Computed values

When La3NiFeS7 (No. 173) is calculated with DFT-r2SCAN, the magnitude of e²qQ/h at the Ni site is 5.00 MHz, the max. NQR freq. (Ni) is 2.50 MHz, the electric field gradient V_zz at Fe is -0.26 ×10²¹ V/m² and the iron electric field gradient (EFG) asymmetry parameter is 0.00.
When CsV3F9 (No. 191) is calculated with r2SCAN+U, the Bader partial charge averaged over Cs sites is 0.94 e, the Bader partial charge averaged over V sites is 2.00 e and the Bader partial charge averaged over F sites is -0.77 e.
We ran r2SCAN+rVV10 on PdTe4 (No. 53) and found that its electric field gradient V_zz at Pd is -1.91 ×10²¹ V/m², its palladium electric field gradient (EFG) asymmetry parameter is 0.06, its magnitude of e²qQ/h at the Pd site is 30.5 MHz and its max. NQR freq. (Pd) is 9.15 MHz.
We ran DFT-r2SCAN on cubic KY3F10 and found that its m_e* is 1.20 m_e.
We ran r2SCAN+rVV10 on C6H8N10O10 (No. 2) and found that its m_e* (6° from c*) is 4.5 m_e, its electron effective mass at 17° from the normal to the bc plane is 8.9 m_e and its conduction-band effective mass at 5° to the b direction is 17 m_e.
We ran r2SCAN+rVV10 on Cu2HgGeTe2Se2 (No. 42) and found that its occupied Se 4p band centre relative to E_F is -3.75 eV.
When HfSnSe3 (P21/m) is calculated with r2SCAN+rVV10, the B/G ratio is 1.91, the longitudinal speed of sound is 2.83 km s⁻¹, the v_t is 1.57 km s⁻¹, the v_m is 1.75 km s⁻¹, the θ_Debye is 174 K and the minimum lattice thermal conductivity is 0.37 W/(m K).
When La4YSc3Se8 (R-3m) is calculated with DFT-r2SCAN, the ρλ product along the least favorable axis is 15.9 ×10⁻¹⁶ Ω m².